Simulation summary

CaZnSi (P63/mmc), Li substituting for Zn, 1 in 8 by HISS -> near-Fermi-level density of states (DOS, window half-width ≈ 0.4 eV) 0.166 states/eV per atom
luzonite (Cu₃AsS₄), Cr-for-As substitution, 1/4 substitution by WC -> near-Fermi-level density of states (DOS, window half-width ≈ 0.4 eV) 0.301 states/eV per atom, spin polarisation in the vicinity of the Fermi level 18.04 %, M_tot per cell 1.094 μ_B, maximum spin magnetic moment on a single atom 1.569 μ_B
Ga₃V₅ (No. 119), neutral interstitial H atom, supercell size: 32 atoms by HSEsol -> near-Fermi-level density of states (DOS, window half-width ≈ 0.4 eV) 0.420 states/eV per atom
Ag2TcBr6, sheet by MS-B86bl -> near-Fermi-level density of states (DOS, window half-width ≈ 0.4 eV) 0.855 states/eV per atom
AgSn2InTe4 (P2/m), neutral Ag vacancy, 32-atom cell by HSE06 -> near-Fermi-level density of states (DOS, window half-width ≈ 0.4 eV) 0.328 states/eV per atom
Sn₂Mg₆Sr (No. 123) by optB88-vdW -> near-Fermi-level density of states (DOS, window half-width ≈ 0.4 eV) 0.376 states/eV per atom
InCuAgMg (No. 216), Au-for-In substitution, 1/8 substitution by r2SCAN+rVV10 -> near-Fermi-level density of states (DOS, window half-width ≈ 0.4 eV) 0.215 states/eV per atom
Ga₃Zn₃Zr₂ (No. 47), neutral missing Ga atom (next to 2 Ga, 6 Zn and 4 Zr), supercell size: 32 atoms by r2SCAN+SOC -> near-Fermi-level density of states (DOS, window half-width ≈ 0.4 eV) 0.312 states/eV per atom
Ru₂Y₂BSi₂ (No. 12), Ga-for-B substitution, 1/4 substitution by r2SCAN -> near-Fermi-level density of states (DOS, window half-width ≈ 0.4 eV) 0.411 states/eV per atom
WNb₃S₈ (No. 8) by MS-PBEl -> near-Fermi-level density of states (DOS, window half-width ≈ 0.4 eV) 0.544 states/eV per atom
HfTiCrN₃ (No. 156) by r2SCAN (remark: not the ground state) -> near-Fermi-level density of states (DOS, window half-width ≈ 0.4 eV) 0.321 states/eV per atom, spin polarisation in the vicinity of the Fermi level -6.03 %, maximum spin magnetic moment on a single atom 2.399 μ_B
D019 Co₃W, Si-for-Co substitution, 1/18 substitution by r2SCAN -> near-Fermi-level density of states (DOS, window half-width ≈ 0.4 eV) 0.623 states/eV per atom, spin polarisation in the vicinity of the Fermi level 11.83 %, M_tot per cell 8.706 μ_B, maximum spin magnetic moment on a single atom 1.033 μ_B
Zr4Co7Ge6 (Im-3m), Al substituting for Co (6-fold site), 1 in 14 by LDA -> near-Fermi-level density of states (DOS, window half-width ≈ 0.4 eV) 0.665 states/eV per atom
Ga₂Sc₄CN (No. 164), neutral antisite N on the Sc sublattice (next to 3 C), supercell size: 32 atoms by SG4 -> near-Fermi-level density of states (DOS, window half-width ≈ 0.4 eV) 0.568 states/eV per atom
Pt₂ScSi₂ (No. 129), Zr-for-Sc substitution, 1/8 substitution by r2SCAN+SOC -> near-Fermi-level density of states (DOS, window half-width ≈ 0.4 eV) 0.402 states/eV per atom
Al₈Rh₂Ti (No. 71), Co-for-Rh substitution, 1/6 substitution by r2SCAN -> near-Fermi-level density of states (DOS, window half-width ≈ 0.4 eV) 0.351 states/eV per atom
AuPdBa₄ (No. 15) by HISS -> near-Fermi-level density of states (DOS, window half-width ≈ 0.4 eV) 0.695 states/eV per atom
Al₃TiZr₂ (No. 194) by PBEsol -> near-Fermi-level density of states (DOS, window half-width ≈ 0.4 eV) 0.945 states/eV per atom
InZn₃Pd₄La₂ (No. 115), neutral antisite La on the Pd sublattice (site 2 of 3), supercell size: 30 atoms by r2SCAN -> near-Fermi-level density of states (DOS, window half-width ≈ 0.4 eV) 0.618 states/eV per atom
AgPd₄La₂Si₃ (No. 115), Li-for-Pd substitution (site 2 of 3), 1/16 substitution by PBEsol -> near-Fermi-level density of states (DOS, window half-width ≈ 0.4 eV) 0.578 states/eV per atom
Al₇MgBa₂ (No. 115), Ag-for-Mg substitution, 1/4 substitution by PBEsol -> near-Fermi-level density of states (DOS, window half-width ≈ 0.4 eV) 0.318 states/eV per atom
Zr5TiBSb2 (Amm2) by vdW-DF-C09 -> near-Fermi-level density of states (DOS, window half-width ≈ 0.4 eV) 0.532 states/eV per atom
Ti₂HfTe₂Se₄ (No. 15) by rev-vdW-DF2 -> near-Fermi-level density of states (DOS, window half-width ≈ 0.4 eV) 0.424 states/eV per atom, excess enthalpy over a mechanical mixture of P3̄1c HfTi₂Se₆ and P3̄1c HfTi₂Te₆ 7.955 meV/atom
IrNiZr (No. 74) by PBEsol -> near-Fermi-level density of states (DOS, window half-width ≈ 0.4 eV) 0.997 states/eV per atom